Nd2CuScS5 (Cmc21); r²SCAN; electron density-of-states effective mass 2.7 m₀; effective DOS N_c (T = 300 K) 1.1e+20 cm⁻³; energy distance from the lowest conduction band to the next 0.24 eV; effective hole mass 0.79 m₀; m_h* (DOS) 1.1 m₀; valence-band effective DOS at room temperature 2.8e+19 cm⁻³
tetragonal BiPt6Mg (No. 123); r²SCAN; Pt 5d projected DOS at the Fermi level (states/eV per Pt atom) 0.63; Bi 6s projected DOS at the Fermi level (states/eV per Bi atom) 0.001; Bi 6p projected DOS at the Fermi level (states/eV per Bi atom) 0.060